{"compound": "M-type lutetium tantalate", "method": "derived from HSE06 and from the Bethe-Salpeter equation (on r²SCAN's bands)", "photon energy of the lowest singlet exciton, which lies its binding energy below the least direct gap in HSE06 [eV]": 4.92}
{"compound": "Pd2OCl2", "space_group": "I41/amd", "method": "r2SCAN", "net moment [μB/atom]": 0.00}
{"compound": "Al3Li", "space_group": "No. 139", "method": "linear response in r²SCAN", "electron-phonon coupling λ": 0.50}
{"compound": "Cu2ICl", "space_group": "P-3m1", "method": "r²SCAN+rVV10", "net moment [μB/atom]": 0.00}
{"compound": "Bi2SrTe4", "space_group": "No. 166", "method": "r²SCAN+rVV10", "energy of formation [eV/atom]": -0.74}
{"compound": "Bi2Hg2KNa", "space_group": "No. 115", "method": "r2SCAN", "net moment [μB/atom]": 0.00}
{"compound": "Cu3Li3Pd4", "space_group": "No. 187", "method": "r2SCAN", "calculated band gap [eV]": 0.00}
{"compound": "SnO", "space_group": "Cmcm", "system": "gap: HSE06, wavelength: 589, thickness: 500", "method": "r²SCAN+rVV10 with independent particles and HSE06's gap, where absorption reaches 1 per μm", "remark": "by direct transitions alone, 0.59 eV above the indirect gap", "photon energy at which absorption reaches 1 per μm [eV]": 2.58}